Computed values

We ran GGA-PBEsol on Hg$_3$Be$_4$S$_3$Te$_4$ (R3m, no. 160) and found that its density of electronic states g(E) within roughly 0.4 eV on either side of the Fermi level is 0.136 states/eV per atom.

We ran LDA on Sc$_3$IrRhPb (P4mm, no. 99) and found that its density of electronic states g(E) within roughly 0.4 eV on either side of the Fermi level is 0.594 states/eV per atom.